{"compound": "cubic InN", "system": "Au on the In site (Au_In), 1 of 27 replaced", "method": "PBEsol", "theoretical energy gap between occupied and unoccupied states [eV]": 0.000}
{"compound": "laitakarite (Bi₄Se₃)", "system": "Fe on the Bi site (Fe_Bi) (3-fold site), 6.25% Fe substitution", "method": "HSE06", "remark": "doubtful: the moment doesn't fit the electron count, so bands are partly filled on this k-mesh", "theoretical energy gap between occupied and unoccupied states [eV]": 0.000, "total spin moment per cell [μ_B]": 2.75, "maximum spin magnetic moment on a single atom [μ_B]": 3.405}
{"compound": "chalcopyrite ZnSnAs₂", "space_group": "No. 122", "system": "Mo on the Zn site (Mo_Zn), 1 of 8 replaced", "method": "HSE06", "theoretical energy gap between occupied and unoccupied states [eV]": 0.199}
{"compound": "Mo₄SSe₅Te₂", "space_group": "No. 156", "system": "neutral vacancy on the Mo sublattice (V_Mo) (site 4 of 4), 36 atoms/cell", "method": "HSE06+D3(BJ)", "remark": "doubtful: the moment doesn't fit the electron count, so bands are partly filled on this k-mesh", "theoretical energy gap between occupied and unoccupied states [eV]": 0.000, "total spin moment per cell [μ_B]": 1, "maximum spin magnetic moment on a single atom [μ_B]": 0.207}
{"compound": "Ag₆SiSO₈", "space_group": "No. 141", "system": "Ru on the Ag site (Ru_Ag) (4-fold site), 1 of 12 replaced", "method": "r2SCAN", "remark": "doubtful: the moment doesn't fit the electron count, so bands are partly filled on this k-mesh", "theoretical energy gap between occupied and unoccupied states [eV]": 0.000}
{"compound": "CaWO4", "space_group": "C2/c", "system": "Co substituting for W, 1 in 4", "method": "PBEsol", "theoretical energy gap between occupied and unoccupied states [eV]": 0.019}
{"compound": "CdHg₃SeTe₃", "space_group": "No. 160", "system": "Br on the Te site (Br_Te), 1 of 12 replaced", "method": "LDA", "theoretical energy gap between occupied and unoccupied states [eV]": 0.000}
{"compound": "BaAg₂F₈", "space_group": "No. 97", "system": "neutral vacancy on the Ag sublattice (V_Ag), 33 atoms/cell", "method": "PBE0-1/3", "theoretical energy gap between occupied and unoccupied states [eV]": 2.860, "total spin moment per cell [μ_B]": 3, "maximum spin magnetic moment on a single atom [μ_B]": 0.743}
{"compound": "GeSb2SeTe3", "space_group": "Cm", "system": "Li substituting for Ge (next to 3 Te), 1 in 6", "method": "r²SCAN+rVV10", "theoretical energy gap between occupied and unoccupied states [eV]": 0.000}
{"compound": "SnGe₁₂Si", "space_group": "No. 160", "system": "neutral antisite Sn on the Ge sublattice (Sn_Ge) (site 1 of 12), 42 atoms/cell", "method": "SG4", "theoretical energy gap between occupied and unoccupied states [eV]": 0.000}
{"compound": "In₇AlSb₈", "space_group": "No. 38", "system": "neutral vacancy on the Sb sublattice (V_Sb) (site 4 of 4), 32 atoms/cell", "method": "HSE06", "theoretical energy gap between occupied and unoccupied states [eV]": 0.000}
{"compound": "alpha-TeVO4", "space_group": "P21/c", "method": "r²SCAN+D3(BJ)-ATM", "theoretical energy gap between occupied and unoccupied states [eV]": 0.992}
{"compound": "tetradymite-type Bi₂Te₂Se", "system": "Ge on the Te site (Ge_Te), 1 of 14 replaced", "method": "rVV10", "theoretical energy gap between occupied and unoccupied states [eV]": 0.114}
{"compound": "PbSe", "space_group": "No. 164", "system": "neutral vacancy on the Se sublattice (V_Se), 36 atoms/cell", "method": "LDA", "theoretical energy gap between occupied and unoccupied states [eV]": 0.081}
{"compound": "Cd₆S₅Se", "space_group": "No. 1", "system": "As on the S site (As_S) (site 2 of 3), 1 of 15 replaced", "method": "RS-DDH", "theoretical energy gap between occupied and unoccupied states [eV]": 1.038, "total spin moment per cell [μ_B]": 1, "maximum spin magnetic moment on a single atom [μ_B]": 0.270}
{"compound": "antiperovskite Ti₃InN", "system": "Cl on the N site (Cl_N), 25% Cl substitution", "method": "HSE06", "remark": "doubtful: the cell isn't fully relaxed", "theoretical energy gap between occupied and unoccupied states [eV]": 0.000}
{"compound": "Cd₅Hg₂Te₇", "space_group": "No. 8", "system": "neutral vacancy on the Hg sublattice (V_Hg) (site 1 of 2), 42 atoms/cell", "method": "HSE06", "theoretical energy gap between occupied and unoccupied states [eV]": 0.000}
{"compound": "Sb₄Te₃", "space_group": "No. 166", "system": "Y on the Sb site (Y_Sb) (6-fold site), 1 of 16 replaced", "method": "TM", "theoretical energy gap between occupied and unoccupied states [eV]": 0.000}
{"compound": "Cd2Zn3Se5", "space_group": "R3m", "system": "Bi substituting for Cd (site 2 of 2), 1 in 6", "method": "HSE06", "theoretical energy gap between occupied and unoccupied states [eV]": 0.000}
{"compound": "In₄Ga₃Sb₇", "space_group": "No. 146", "system": "S on the Sb site (S_Sb) (site 2 of 3), 1 of 14 replaced", "method": "HSE06", "theoretical energy gap between occupied and unoccupied states [eV]": 0.000}
{"compound": "LaAs5", "space_group": "P21/m", "system": "Pb substituting for As (5-fold site), 1 in 30", "method": "HSE06", "theoretical energy gap between occupied and unoccupied states [eV]": 0.000}
{"compound": "wurtzite MgSe", "space_group": "P63mc", "system": "C substituting for Se, 1 in 24", "method": "HSE06", "theoretical energy gap between occupied and unoccupied states [eV]": 1.653, "total spin moment per cell [μ_B]": 2}
{"compound": "In₄Ga₂PAs₅", "space_group": "No. 5", "method": "MS-B86bl", "theoretical energy gap between occupied and unoccupied states [eV]": 0.105}
{"compound": "SbTe", "space_group": "No. 164", "system": "Sc on the Sb site (Sc_Sb) (site 1 of 3), 1 of 18 replaced", "method": "LDA", "theoretical energy gap between occupied and unoccupied states [eV]": 0.090}
{"compound": "AgCoF₄", "space_group": "No. 10", "method": "HSE06", "theoretical energy gap between occupied and unoccupied states [eV]": 1.911, "maximum spin magnetic moment on a single atom [μ_B]": 3.230}
{"compound": "ZrPtSi", "space_group": "No. 157", "system": "Sn on the Si site (Sn_Si) (next to 3 Pt and 6 Zr), 1 of 9 replaced", "method": "HSE06", "theoretical energy gap between occupied and unoccupied states [eV]": 0.000}
{"compound": "In₂GaAlP₄", "space_group": "No. 6", "system": "Ge on the P site (Ge_P) (site 3 of 8), 1 of 16 replaced", "method": "HSE06", "theoretical energy gap between occupied and unoccupied states [eV]": 0.000}
{"compound": "ZrTiI4", "system": "neutral Ti-on-Zr antisite in a sheet, 36-atom cell", "method": "HSE06", "theoretical energy gap between occupied and unoccupied states [eV]": 0.547}
{"compound": "CuSiO₃", "space_group": "No. 51", "method": "HSE06+D3(BJ)", "remark": "not the ground state", "theoretical energy gap between occupied and unoccupied states [eV]": 3.805, "maximum spin magnetic moment on a single atom [μ_B]": 0.777}
{"compound": "In4Ga2P3Sb3", "space_group": "C2", "system": "neutral P-on-In antisite (site 2 of 2), 24-atom cell", "method": "HSE06", "theoretical energy gap between occupied and unoccupied states [eV]": 0.000}
{"compound": "cubic antiperovskite Ca3GeO", "space_group": "Pm-3m", "system": "W substituting for Ca, 1 in 24", "method": "HISS", "remark": "doubtful: the moment doesn't fit the electron count, so bands are partly filled on this k-mesh", "theoretical energy gap between occupied and unoccupied states [eV]": 0.000, "total spin moment per cell [μ_B]": 2.5, "maximum spin magnetic moment on a single atom [μ_B]": 1.627}
{"compound": "ZrSn₃Se₈", "space_group": "No. 2", "system": "Bi on the Sn site (Bi_Sn) (site 1 of 2), 1 of 6 replaced", "method": "mBEEF", "theoretical energy gap between occupied and unoccupied states [eV]": 0.000}